ωB97M-V//ωB97X-D3(BJ) run on the gas-phase dissociative ionization e⁻ + GeMe3(NHtBu) → GeMe2(NHtBu) + CH3⁺ + 2 e⁻ (remark: not checked against measurements) finished: thermodynamic energy threshold E_thr at 0 K = 13.05 eV
B2GP-PLYP-D3(BJ)//ωB97X-D3(BJ) run on the gas-phase dissociative electron attachment e⁻ + WO2Et2 → W(O)Et2 + O⁻ (remark: not checked against measurements; a ground state's spin is unsure) finished: thermodynamic energy threshold E_thr at 0 K = 6.45 eV